Relaxed structures from a DFT study of the etch step *Ga + *OH + HCl(g) → *Ga-Cl + H2O(g) (HCl turning OH into H2O; once the site has reacted with 1 HCl) on bare β-Ga2O3(010)

They can include metastable forms, forms that only their symmetry keeps from distorting, and reference structures, such as a clean host or a free molecule. Many lattices were held, and may come from another functional. Learned potentials proposed many of the starting structures, and made any amorphous part.

A slab (1 Cl, 48 Ga, 1 H and 72 O atoms), relaxed in r2SCAN+rVV10 with the first 40 atoms held:
122
Lattice="11.595 0 0 -2.9132 11.8541 0 0 0 25" pbc="T T F"
O 1.456 0.069 6.014
O 7.253 0.069 6.014
O 1.499 3.641 6.036
O 7.296 3.641 6.036
O 4.134 3.983 6
O 9.931 3.983 6
O -1.263 7.878 6.001
O 4.535 7.878 6.001
O 1.372 8.219 6.035
O 7.17 8.219 6.035
O 1.416 11.791 6.014
O 7.213 11.791 6.014
Ga 1.415 1.8 6.404
Ga 7.213 1.8 6.404
Ga -0.049 4.481 6.366
Ga 5.748 4.481 6.366
Ga 2.92 7.38 6.366
Ga 8.718 7.38 6.366
Ga 1.456 10.06 6.404
Ga 7.253 10.06 6.404
Ga 4.34 0.983 7.488
Ga 10.137 0.983 7.488
Ga 3.006 4.064 7.471
Ga 8.803 4.064 7.471
Ga -0.135 7.796 7.471
Ga 5.663 7.796 7.471
Ga -1.469 10.877 7.488
Ga 4.329 10.877 7.488
O 0.099 5.854 7.574
O 5.896 5.854 7.574
O 2.772 6.006 7.574
O 8.57 6.006 7.574
O 0.068 2.008 7.723
O 5.866 2.008 7.723
O 2.818 2.07 7.684
O 8.616 2.07 7.684
O 0.053 9.79 7.684
O 5.85 9.79 7.684
O 2.803 9.852 7.723
O 8.6 9.852 7.723
O 1.492 0.003 9.103
O 4.286 0.036 9.123
O 7.272 0.029 9.068
O 10.095 0.001 9.098
O 1.593 3.89 9.146
O 4.195 4.092 9.111
O 9.982 4.071 9.056
O -1.321 7.754 9.057
O 4.498 7.767 9.074
O 1.292 7.958 9.091
Ga 1.338 1.915 9.212
O 7.345 3.896 9.166
Ga 0.019 4.897 9.189
Ga 5.805 4.975 9.239
Ga 2.86 6.946 9.188
Ga 8.662 6.9 9.217
O 7.128 7.967 9.153
Ga 1.523 9.966 9.214
Ga 7.091 1.929 9.273
Ga 7.362 9.951 9.279
Ga -0.133 7.78 10.535
Ga 4.341 10.816 10.532
Ga 10.075 0.985 10.629
Ga 8.836 3.981 10.569
Ga 3.038 4.06 10.64
Ga 5.687 7.895 10.567
O 0.097 9.757 10.611
O 5.892 9.796 10.589
Ga -1.419 10.843 10.638
Ga 4.294 1.042 10.68
O 0.062 1.96 10.654
O 2.737 2.103 10.712
O 8.548 2.055 10.681
O 0.08 5.871 10.727
O 8.597 5.877 10.736
O 2.891 5.981 10.739
O 2.76 9.882 10.675
O 5.913 1.893 10.777
O 5.822 5.982 10.797
O 8.556 10.001 10.781
O -1.371 7.849 12.036
Ga 1.222 1.911 12.144
O 10.075 3.897 12.119
O 1.369 7.98 12.064
O 1.293 11.784 12.125
O 1.586 0.041 12.153
O 4.196 4 12.227
O 7.288 8.085 12.238
O 4.443 8.192 12.211
Ga 1.479 9.901 12.173
O 4.48 11.725 12.155
O 10.089 0.07 12.27
O 7.245 3.775 12.259
O 1.578 3.859 12.297
Ga 8.713 6.847 12.343
Ga 2.957 7.03 12.283
Ga 6.991 1.801 12.412
Ga 0.006 4.948 12.366
Ga 5.783 4.945 12.392
Ga 7.692 10.039 12.527
Ga 4.406 10.262 13.288
Ga -0.062 7.749 13.389
Ga 10.257 1.425 13.514
Ga 8.715 4.064 13.453
Ga 5.877 7.778 13.477
Ga 2.949 4.394 13.604
O 0.12 9.566 13.633
O 0.338 1.89 13.788
O 8.656 5.808 13.824
O -0.002 6.018 13.824
O 5.787 6.047 13.83
O 2.878 6.159 13.827
O 2.671 10.306 13.794
Ga -1.155 10.912 13.75
Ga 4.805 0.234 13.865
O 5.882 1.638 13.873
O 8.687 2.235 13.86
O 5.965 9.603 13.914
O 8.806 10.206 13.967
O 3.069 0.145 14.707
H 2.787 1.039 14.987
Cl 3.021 3.173 15.367

A slab (2 Cl, 48 Ga, 2 H and 72 O atoms), relaxed in r2SCAN+rVV10 with the first 40 atoms held:
124
Lattice="11.595 0 0 -2.9132 11.8541 0 0 0 25" pbc="T T F"
O 1.456 0.069 6.014
O 7.253 0.069 6.014
O 1.499 3.641 6.036
O 7.296 3.641 6.036
O 4.134 3.983 6
O 9.931 3.983 6
O -1.263 7.878 6.001
O 4.535 7.878 6.001
O 1.372 8.219 6.035
O 7.17 8.219 6.035
O 1.416 11.791 6.014
O 7.213 11.791 6.014
Ga 1.415 1.8 6.404
Ga 7.213 1.8 6.404
Ga -0.049 4.481 6.366
Ga 5.748 4.481 6.366
Ga 2.92 7.38 6.366
Ga 8.718 7.38 6.366
Ga 1.456 10.06 6.404
Ga 7.253 10.06 6.404
Ga 4.34 0.983 7.488
Ga 10.137 0.983 7.488
Ga 3.006 4.064 7.471
Ga 8.803 4.064 7.471
Ga -0.135 7.796 7.471
Ga 5.663 7.796 7.471
Ga -1.469 10.877 7.488
Ga 4.329 10.877 7.488
O 0.099 5.854 7.574
O 5.896 5.854 7.574
O 2.772 6.006 7.574
O 8.57 6.006 7.574
O 0.068 2.008 7.723
O 5.866 2.008 7.723
O 2.818 2.07 7.684
O 8.616 2.07 7.684
O 0.053 9.79 7.684
O 5.85 9.79 7.684
O 2.803 9.852 7.723
O 8.6 9.852 7.723
O 1.49 0.001 9.102
O 4.285 0.039 9.129
O 7.275 0.031 9.063
O 10.093 0.004 9.1
O 1.593 3.89 9.147
O 4.193 4.095 9.11
O 9.979 4.069 9.059
O -1.321 7.757 9.057
O 4.499 7.767 9.075
O 1.292 7.959 9.089
O 7.128 7.967 9.148
Ga 1.341 1.913 9.213
O 7.346 3.896 9.163
Ga 0.017 4.894 9.19
Ga 5.805 4.974 9.239
Ga 2.859 6.947 9.189
Ga 8.663 6.902 9.215
Ga 1.521 9.969 9.215
Ga 7.09 1.93 9.266
Ga 7.359 9.953 9.277
Ga -0.13 7.781 10.534
Ga 4.337 10.817 10.524
Ga 10.076 0.986 10.632
Ga 8.83 3.981 10.574
Ga 3.038 4.06 10.641
Ga 5.693 7.893 10.563
O 0.097 9.759 10.615
O 5.888 9.794 10.587
Ga -1.425 10.834 10.633
Ga 4.293 1.032 10.699
O 0.065 1.96 10.656
O 2.739 2.101 10.714
O 8.543 2.051 10.687
O 0.08 5.871 10.726
O 8.599 5.878 10.732
O 2.892 5.984 10.741
O 2.757 9.882 10.674
O 5.908 1.895 10.762
O 5.821 5.982 10.796
O 8.547 10.001 10.782
O -1.373 7.852 12.031
O 1.588 0.034 12.143
Ga 1.23 1.906 12.142
O 10.078 3.895 12.119
O 1.365 7.984 12.061
O 4.481 11.715 12.149
O 7.26 3.779 12.242
O 4.199 4.003 12.223
O 7.282 8.076 12.223
O 4.437 8.202 12.221
Ga 1.479 9.91 12.182
O 1.307 11.791 12.158
O 10.091 0.077 12.275
O 1.583 3.859 12.298
Ga 8.714 6.846 12.337
Ga 2.95 7.034 12.285
Ga 6.992 1.797 12.382
Ga 0.011 4.946 12.363
Ga 5.791 4.939 12.388
Ga 7.676 10.039 12.528
Ga 4.405 10.226 13.253
Ga -0.066 7.748 13.384
Ga 10.266 1.434 13.52
Ga 8.72 4.064 13.455
Ga 5.884 7.77 13.473
Ga 2.955 4.395 13.604
O 0.118 9.559 13.65
Ga -1.16 10.909 13.74
O 5.877 1.67 13.829
O 0.353 1.881 13.79
O 8.651 5.81 13.82
O -0.006 6.017 13.821
O 5.782 6.04 13.828
O 2.874 6.161 13.828
O 2.677 10.28 13.786
Ga 4.835 0.231 13.919
O 8.701 2.245 13.882
O 5.974 9.598 13.902
O 8.804 10.196 13.959
O 3.046 0.139 14.697
H 2.762 1.033 14.976
Cl 3.046 3.176 15.37
Cl 5.695 0.149 16.574
H 2.227 10.89 16.889

A slab (2 Cl, 48 Ga, 2 H and 72 O atoms), relaxed in r2SCAN+rVV10 with the first 40 atoms held:
124
Lattice="11.595 0 0 -2.9132 11.8541 0 0 0 25" pbc="T T F"
O 1.456 0.069 6.014
O 7.253 0.069 6.014
O 1.499 3.641 6.036
O 7.296 3.641 6.036
O 4.134 3.983 6
O 9.931 3.983 6
O -1.263 7.878 6.001
O 4.535 7.878 6.001
O 1.372 8.219 6.035
O 7.17 8.219 6.035
O 1.416 11.791 6.014
O 7.213 11.791 6.014
Ga 1.415 1.8 6.404
Ga 7.213 1.8 6.404
Ga -0.049 4.481 6.366
Ga 5.748 4.481 6.366
Ga 2.92 7.38 6.366
Ga 8.718 7.38 6.366
Ga 1.456 10.06 6.404
Ga 7.253 10.06 6.404
Ga 4.34 0.983 7.488
Ga 10.137 0.983 7.488
Ga 3.006 4.064 7.471
Ga 8.803 4.064 7.471
Ga -0.135 7.796 7.471
Ga 5.663 7.796 7.471
Ga -1.469 10.877 7.488
Ga 4.329 10.877 7.488
O 0.099 5.854 7.574
O 5.896 5.854 7.574
O 2.772 6.006 7.574
O 8.57 6.006 7.574
O 0.068 2.008 7.723
O 5.866 2.008 7.723
O 2.818 2.07 7.684
O 8.616 2.07 7.684
O 0.053 9.79 7.684
O 5.85 9.79 7.684
O 2.803 9.852 7.723
O 8.6 9.852 7.723
O 7.291 0.031 9.052
O 10.084 0.004 9.096
O 4.18 4.079 9.1
O 9.978 4.057 9.067
O -1.307 7.774 9.057
O 4.504 7.788 9.084
O 1.304 7.98 9.105
O 7.124 7.962 9.113
O -1.432 11.848 9.109
O 4.285 0.059 9.161
Ga 1.349 1.904 9.213
O 1.588 3.879 9.155
O 7.351 3.882 9.154
Ga 0.013 4.894 9.195
Ga 5.798 4.944 9.22
Ga 8.675 6.917 9.203
Ga 2.869 6.957 9.189
Ga 7.343 9.949 9.243
Ga 1.516 9.989 9.229
Ga 7.087 1.926 9.25
Ga -0.111 7.802 10.542
Ga 4.337 10.824 10.511
Ga 10.097 0.976 10.631
Ga 8.82 3.996 10.587
Ga 3.027 4.058 10.637
Ga 5.733 7.857 10.563
O 0.097 9.799 10.643
O 5.902 9.795 10.616
Ga -1.456 10.832 10.647
O 0.083 1.941 10.67
O 8.552 2.034 10.712
O 2.741 2.066 10.735
O 0.093 5.887 10.72
O 8.629 5.894 10.713
O 2.881 5.99 10.736
O 2.729 9.95 10.703
O 8.52 9.982 10.735
Ga 4.311 1.01 10.782
O 5.929 1.871 10.756
O 5.808 5.944 10.763
O -1.357 7.875 12.019
Ga 1.276 1.889 12.14
O 10.103 3.901 12.122
O 1.35 8.029 12.089
O 7.184 7.972 12.081
O 4.523 11.674 12.142
O 7.331 3.821 12.17
O 4.213 3.981 12.182
O 4.427 8.174 12.207
Ga 1.445 9.971 12.241
O -1.385 11.834 12.206
O 4.183 0.017 12.342
O 10.123 0.093 12.289
Ga 7.117 1.805 12.305
O 1.593 3.859 12.267
Ga 5.807 4.901 12.347
Ga 8.719 6.889 12.306
Ga 2.917 7.039 12.283
Ga 0.033 4.959 12.355
Ga 7.509 9.972 12.403
Ga 4.421 10.085 13.133
Ga -0.079 7.768 13.406
Ga 10.253 1.504 13.476
Ga 8.741 4.128 13.455
Ga 5.895 7.692 13.465
Ga 2.989 4.38 13.583
O 0.085 9.595 13.719
O 2.738 10.217 13.723
Ga -1.402 10.686 13.712
O 6.066 1.725 13.771
O 0.351 1.927 13.787
O 8.647 5.873 13.801
O -0.011 6.029 13.813
O 5.775 5.968 13.814
O 2.874 6.141 13.811
O 5.992 9.528 13.833
O 8.688 9.758 13.756
O 8.735 2.322 13.905
Ga 5.146 0.23 13.991
H 1.114 0.969 14.756
O 1.511 0.108 15.137
Cl 3.072 3.003 15.192
H 2.399 0.273 15.541
Cl 1.442 11.851 16.013

A slab (2 Cl, 48 Ga, 2 H and 72 O atoms), relaxed in r2SCAN+rVV10 with the first 40 atoms held:
124
Lattice="11.595 0 0 -2.9132 11.8541 0 0 0 25" pbc="T T F"
O 1.456 0.069 6.014
O 7.253 0.069 6.014
O 1.499 3.641 6.036
O 7.296 3.641 6.036
O 4.134 3.983 6
O 9.931 3.983 6
O -1.263 7.878 6.001
O 4.535 7.878 6.001
O 1.372 8.219 6.035
O 7.17 8.219 6.035
O 1.416 11.791 6.014
O 7.213 11.791 6.014
Ga 1.415 1.8 6.404
Ga 7.213 1.8 6.404
Ga -0.049 4.481 6.366
Ga 5.748 4.481 6.366
Ga 2.92 7.38 6.366
Ga 8.718 7.38 6.366
Ga 1.456 10.06 6.404
Ga 7.253 10.06 6.404
Ga 4.34 0.983 7.488
Ga 10.137 0.983 7.488
Ga 3.006 4.064 7.471
Ga 8.803 4.064 7.471
Ga -0.135 7.796 7.471
Ga 5.663 7.796 7.471
Ga -1.469 10.877 7.488
Ga 4.329 10.877 7.488
O 0.099 5.854 7.574
O 5.896 5.854 7.574
O 2.772 6.006 7.574
O 8.57 6.006 7.574
O 0.068 2.008 7.723
O 5.866 2.008 7.723
O 2.818 2.07 7.684
O 8.616 2.07 7.684
O 0.053 9.79 7.684
O 5.85 9.79 7.684
O 2.803 9.852 7.723
O 8.6 9.852 7.723
O 1.489 0.002 9.102
O 4.284 0.038 9.129
O 7.274 0.029 9.066
O 10.093 0.003 9.099
O 1.593 3.89 9.148
O 4.193 4.095 9.11
O 9.98 4.069 9.058
O -1.321 7.756 9.056
O 4.499 7.768 9.075
O 1.293 7.959 9.09
Ga 1.34 1.914 9.213
O 7.345 3.895 9.164
Ga 0.017 4.896 9.19
Ga 5.805 4.974 9.239
Ga 2.86 6.947 9.188
Ga 8.663 6.901 9.215
O 7.128 7.966 9.15
Ga 1.522 9.969 9.216
Ga 7.089 1.929 9.268
Ga 7.36 9.952 9.277
Ga -0.131 7.782 10.534
Ga 4.338 10.816 10.528
Ga 10.075 0.986 10.632
Ga 8.831 3.98 10.572
Ga 3.037 4.06 10.64
Ga 5.693 7.893 10.566
O 0.096 9.759 10.614
O 5.89 9.795 10.59
Ga -1.425 10.836 10.633
Ga 4.292 1.032 10.699
O 0.063 1.96 10.655
O 2.738 2.101 10.715
O 8.543 2.051 10.686
O 0.08 5.871 10.727
O 8.598 5.877 10.733
O 2.891 5.984 10.74
O 2.757 9.883 10.675
O 5.907 1.895 10.764
O 5.822 5.982 10.796
O 8.548 9.999 10.781
O -1.376 7.851 12.031
O 1.584 0.035 12.143
Ga 1.228 1.907 12.142
O 10.077 3.894 12.12
O 1.363 7.984 12.061
O 7.257 3.779 12.245
O 4.197 4.005 12.223
O 7.28 8.078 12.228
O 4.437 8.198 12.217
Ga 1.475 9.91 12.181
O 4.48 11.717 12.153
O 1.303 11.79 12.158
O 10.088 0.075 12.274
O 1.58 3.86 12.298
Ga 8.711 6.846 12.338
Ga 2.949 7.034 12.282
Ga 6.986 1.799 12.388
Ga 0.008 4.946 12.364
Ga 5.789 4.939 12.389
Ga 7.678 10.039 12.527
Ga 4.403 10.234 13.263
Ga -0.069 7.748 13.383
Ga 10.264 1.434 13.517
Ga 8.719 4.064 13.455
Ga 5.878 7.77 13.475
Ga 2.953 4.396 13.602
O 0.114 9.561 13.648
Ga -1.165 10.91 13.741
O 5.87 1.667 13.832
O 0.35 1.883 13.789
O 8.651 5.81 13.821
O -0.007 6.018 13.822
O 5.783 6.039 13.829
O 2.873 6.163 13.827
O 2.671 10.281 13.786
Ga 4.827 0.23 13.921
O 8.699 2.244 13.883
O 5.966 9.596 13.909
O 8.799 10.199 13.962
O 3.04 0.14 14.698
H 2.756 1.033 14.978
Cl 3.04 3.177 15.367
Cl 5.715 0.075 16.574
H 2.303 10.768 16.796

A slab (2 Cl, 48 Ga, 2 H and 72 O atoms), relaxed in r2SCAN+rVV10 with the first 40 atoms held:
124
Lattice="11.595 0 0 -2.9132 11.8541 0 0 0 25" pbc="T T F"
O 1.456 0.069 6.014
O 7.253 0.069 6.014
O 1.499 3.641 6.036
O 7.296 3.641 6.036
O 4.134 3.983 6
O 9.931 3.983 6
O -1.263 7.878 6.001
O 4.535 7.878 6.001
O 1.372 8.219 6.035
O 7.17 8.219 6.035
O 1.416 11.791 6.014
O 7.213 11.791 6.014
Ga 1.415 1.8 6.404
Ga 7.213 1.8 6.404
Ga -0.049 4.481 6.366
Ga 5.748 4.481 6.366
Ga 2.92 7.38 6.366
Ga 8.718 7.38 6.366
Ga 1.456 10.06 6.404
Ga 7.253 10.06 6.404
Ga 4.34 0.983 7.488
Ga 10.137 0.983 7.488
Ga 3.006 4.064 7.471
Ga 8.803 4.064 7.471
Ga -0.135 7.796 7.471
Ga 5.663 7.796 7.471
Ga -1.469 10.877 7.488
Ga 4.329 10.877 7.488
O 0.099 5.854 7.574
O 5.896 5.854 7.574
O 2.772 6.006 7.574
O 8.57 6.006 7.574
O 0.068 2.008 7.723
O 5.866 2.008 7.723
O 2.818 2.07 7.684
O 8.616 2.07 7.684
O 0.053 9.79 7.684
O 5.85 9.79 7.684
O 2.803 9.852 7.723
O 8.6 9.852 7.723
O 1.479 0.01 9.09
O 4.284 0.032 9.121
O 7.27 0.017 9.078
O 1.592 3.897 9.137
O 4.194 4.099 9.112
O 9.965 4.073 9.063
O -1.311 7.744 9.086
O 4.506 7.766 9.084
O 1.285 7.953 9.099
O 7.176 11.851 9.095
Ga 1.347 1.924 9.207
O 7.337 3.9 9.176
Ga 0.008 4.893 9.184
Ga 5.799 4.984 9.244
Ga 8.674 6.891 9.227
Ga 2.856 6.953 9.19
O 7.139 7.967 9.15
Ga 1.507 9.95 9.178
Ga 7.093 1.926 9.274
Ga 7.355 9.952 9.278
O 0.045 9.76 10.54
Ga 4.307 10.803 10.542
Ga 10.067 0.991 10.619
O 0.051 1.965 10.635
Ga 8.812 3.988 10.586
Ga 3.034 4.069 10.642
Ga -0.159 7.75 10.615
Ga 5.729 7.889 10.558
O 5.872 9.784 10.597
Ga -1.461 10.862 10.625
Ga 4.3 1.06 10.667
O 8.531 2.037 10.689
O 2.747 2.107 10.683
O 0.096 5.854 10.719
O 2.91 5.999 10.747
O 2.72 9.867 10.664
O 5.931 1.875 10.783
O 8.611 5.895 10.763
O 5.816 5.993 10.81
O 8.539 9.993 10.793
Ga 1.301 9.929 12.019
O 1.612 0.087 12.109
Ga 1.196 1.933 12.131
O 10.066 3.875 12.105
O 1.373 8.006 12.102
O 1.382 11.795 12.124
O 10.038 0.053 12.244
O 7.256 3.773 12.237
O 4.206 3.975 12.215
O -1.282 7.824 12.175
O 4.382 11.633 12.211
O 1.586 3.844 12.271
Ga 2.945 7.048 12.293
O 7.308 8.071 12.251
O 4.41 8.27 12.314
Ga 7.016 1.784 12.421
Ga -0.006 4.939 12.355
Ga 5.787 4.929 12.397
Ga 8.788 6.851 12.392
Ga 7.667 10.031 12.546
Ga 4.414 10.122 13.261
O 0.075 9.716 13.436
Ga 10.244 1.375 13.516
Ga 8.724 4.05 13.451
Ga 5.922 7.75 13.516
Ga 2.947 4.377 13.59
Ga 0.12 7.761 13.643
Ga -1.198 10.988 13.729
O 0.318 1.867 13.777
O 8.668 2.203 13.822
O 8.626 5.783 13.847
O 0.003 5.946 13.809
O 5.786 6.023 13.836
O 2.933 6.135 13.803
Ga 4.739 0.336 13.875
O 5.879 1.677 13.868
O 5.995 9.573 13.961
O 8.751 10.333 13.985
O 2.723 10.381 14.055
O 3.027 0.224 14.696
H 2.295 9.693 14.66
H 2.752 1.105 15.029
Cl 3.01 3.195 15.38
Cl 1.263 8.198 15.572

A slab (2 Cl, 48 Ga, 2 H and 72 O atoms), relaxed in r2SCAN+rVV10 with the first 40 atoms held:
124
Lattice="11.595 0 0 -2.9132 11.8541 0 0 0 25" pbc="T T F"
O 1.456 0.069 6.014
O 7.253 0.069 6.014
O 1.499 3.641 6.036
O 7.296 3.641 6.036
O 4.134 3.983 6
O 9.931 3.983 6
O -1.263 7.878 6.001
O 4.535 7.878 6.001
O 1.372 8.219 6.035
O 7.17 8.219 6.035
O 1.416 11.791 6.014
O 7.213 11.791 6.014
Ga 1.415 1.8 6.404
Ga 7.213 1.8 6.404
Ga -0.049 4.481 6.366
Ga 5.748 4.481 6.366
Ga 2.92 7.38 6.366
Ga 8.718 7.38 6.366
Ga 1.456 10.06 6.404
Ga 7.253 10.06 6.404
Ga 4.34 0.983 7.488
Ga 10.137 0.983 7.488
Ga 3.006 4.064 7.471
Ga 8.803 4.064 7.471
Ga -0.135 7.796 7.471
Ga 5.663 7.796 7.471
Ga -1.469 10.877 7.488
Ga 4.329 10.877 7.488
O 0.099 5.854 7.574
O 5.896 5.854 7.574
O 2.772 6.006 7.574
O 8.57 6.006 7.574
O 0.068 2.008 7.723
O 5.866 2.008 7.723
O 2.818 2.07 7.684
O 8.616 2.07 7.684
O 0.053 9.79 7.684
O 5.85 9.79 7.684
O 2.803 9.852 7.723
O 8.6 9.852 7.723
O 1.489 0.002 9.101
O 4.284 0.038 9.128
O 7.273 0.029 9.066
O 10.093 0.003 9.099
O 1.592 3.89 9.147
O 4.193 4.095 9.11
O 9.979 4.07 9.059
O -1.321 7.756 9.056
O 4.499 7.768 9.075
O 1.293 7.959 9.09
Ga 1.339 1.914 9.213
O 7.345 3.895 9.164
Ga 0.017 4.896 9.19
Ga 5.805 4.974 9.238
Ga 2.86 6.947 9.188
Ga 8.663 6.902 9.216
O 7.128 7.966 9.15
Ga 1.522 9.969 9.216
Ga 7.089 1.929 9.267
Ga 7.359 9.952 9.277
Ga -0.131 7.782 10.533
Ga 4.338 10.816 10.529
Ga 10.074 0.986 10.631
Ga 8.829 3.981 10.573
Ga 3.037 4.059 10.639
Ga 5.692 7.893 10.566
O 0.096 9.759 10.614
O 5.89 9.795 10.59
Ga -1.425 10.836 10.632
Ga 4.292 1.032 10.698
O 0.062 1.96 10.656
O 2.737 2.101 10.715
O 8.542 2.052 10.687
O 0.08 5.871 10.727
O 8.597 5.878 10.734
O 2.89 5.983 10.739
O 2.757 9.884 10.676
O 5.906 1.896 10.763
O 5.822 5.981 10.796
O 8.548 9.999 10.78
O -1.376 7.851 12.03
O 1.583 0.035 12.142
Ga 1.228 1.907 12.142
O 10.077 3.895 12.12
O 1.363 7.984 12.061
O 7.258 3.78 12.245
O 4.196 4.005 12.224
O 7.278 8.078 12.228
O 4.437 8.197 12.216
Ga 1.475 9.91 12.18
O 4.479 11.719 12.152
O 1.303 11.79 12.156
O 10.087 0.075 12.274
O 1.58 3.859 12.299
Ga 8.71 6.847 12.339
Ga 2.948 7.033 12.282
Ga 6.986 1.801 12.386
Ga 0.008 4.946 12.365
Ga 5.788 4.94 12.389
Ga 7.676 10.039 12.525
Ga 4.402 10.239 13.265
Ga -0.069 7.748 13.382
Ga 10.263 1.434 13.516
Ga 8.719 4.065 13.455
Ga 5.875 7.771 13.474
Ga 2.952 4.396 13.602
O 0.114 9.561 13.648
Ga -1.166 10.909 13.739
O 5.868 1.67 13.83
O 0.349 1.882 13.789
O 8.65 5.811 13.822
O -0.007 6.018 13.822
O 5.783 6.04 13.83
O 2.874 6.163 13.827
O 2.671 10.282 13.787
Ga 4.825 0.233 13.92
O 8.698 2.244 13.883
O 5.964 9.597 13.909
O 8.798 10.197 13.96
O 3.038 0.142 14.695
H 2.753 1.034 14.977
Cl 3.039 3.178 15.369
Cl 5.706 0.061 16.574
H 2.328 10.732 16.753

A slab (2 Cl, 48 Ga and 71 O atoms), relaxed in r2SCAN+rVV10 with the first 40 atoms held:
121
Lattice="11.595 0 0 -2.9132 11.8541 0 0 0 25" pbc="T T F"
O 1.456 0.069 6.014
O 7.253 0.069 6.014
O 1.499 3.641 6.036
O 7.296 3.641 6.036
O 4.134 3.983 6
O 9.931 3.983 6
O -1.263 7.878 6.001
O 4.535 7.878 6.001
O 1.372 8.219 6.035
O 7.17 8.219 6.035
O 1.416 11.791 6.014
O 7.213 11.791 6.014
Ga 1.415 1.8 6.404
Ga 7.213 1.8 6.404
Ga -0.049 4.481 6.366
Ga 5.748 4.481 6.366
Ga 2.92 7.38 6.366
Ga 8.718 7.38 6.366
Ga 1.456 10.06 6.404
Ga 7.253 10.06 6.404
Ga 4.34 0.983 7.488
Ga 10.137 0.983 7.488
Ga 3.006 4.064 7.471
Ga 8.803 4.064 7.471
Ga -0.135 7.796 7.471
Ga 5.663 7.796 7.471
Ga -1.469 10.877 7.488
Ga 4.329 10.877 7.488
O 0.099 5.854 7.574
O 5.896 5.854 7.574
O 2.772 6.006 7.574
O 8.57 6.006 7.574
O 0.068 2.008 7.723
O 5.866 2.008 7.723
O 2.818 2.07 7.684
O 8.616 2.07 7.684
O 0.053 9.79 7.684
O 5.85 9.79 7.684
O 2.803 9.852 7.723
O 8.6 9.852 7.723
O 1.487 0 9.108
O 4.287 0.044 9.133
O 7.275 0.031 9.06
O 10.092 0.007 9.1
O 4.184 4.085 9.117
O 9.974 4.061 9.061
O -1.318 7.762 9.052
O 4.509 7.776 9.082
O 1.295 7.965 9.087
O 7.134 7.971 9.138
Ga 1.342 1.914 9.22
O 1.589 3.884 9.151
O 7.339 3.889 9.164
Ga 0.013 4.89 9.189
Ga 5.794 4.965 9.237
Ga 8.668 6.906 9.208
Ga 2.868 6.956 9.182
Ga 1.514 9.973 9.214
Ga 7.086 1.928 9.268
Ga 7.36 9.958 9.269
Ga -0.128 7.78 10.529
Ga 4.334 10.818 10.518
Ga 10.086 0.987 10.635
Ga 8.817 3.983 10.576
Ga 5.729 7.888 10.566
O 0.086 9.773 10.612
O 5.894 9.801 10.593
Ga -1.44 10.845 10.648
Ga 4.299 1.039 10.704
O 0.078 1.947 10.672
O 8.542 2.041 10.699
O 2.737 2.089 10.728
Ga 3.029 4.061 10.661
O 0.081 5.868 10.721
O 8.595 5.879 10.717
O 2.895 5.99 10.728
O 2.743 9.898 10.68
O 5.922 1.88 10.78
O 5.813 5.975 10.79
O 8.535 10.003 10.781
O -1.379 7.846 12.019
O 1.346 7.986 12.033
O 10.074 3.904 12.11
O 1.569 0.015 12.193
Ga 1.242 1.909 12.172
O 7.274 3.794 12.22
O 4.194 4.011 12.232
O 7.238 8.041 12.166
O 4.428 8.227 12.224
Ga 1.447 9.911 12.176
O 4.474 11.688 12.152
O 1.271 11.804 12.179
O 10.084 0.081 12.279
O 1.604 3.867 12.296
Ga 8.705 6.851 12.316
Ga 2.942 7.056 12.254
Ga 7.064 1.797 12.381
Ga 0.023 4.928 12.354
Ga 5.79 4.929 12.379
Ga 7.597 10.024 12.498
Ga 4.396 10.15 13.201
Ga 8.724 4.089 13.449
Ga -0.067 7.713 13.371
Ga 10.258 1.452 13.51
Ga 5.884 7.745 13.477
Ga 2.974 4.448 13.637
O 0.098 9.53 13.623
Ga -1.246 10.794 13.726
O 5.961 1.661 13.848
O 0.326 1.931 13.787
O 8.688 2.26 13.848
O 8.633 5.834 13.811
O -0.02 5.991 13.816
O 5.764 6.021 13.827
O 2.854 6.221 13.805
O 2.68 10.268 13.771
Ga 4.941 0.227 13.859
O 5.984 9.579 13.871
O 8.737 10.075 13.927
Cl 3.036 0.169 15.171
Cl 3.097 3.382 15.451
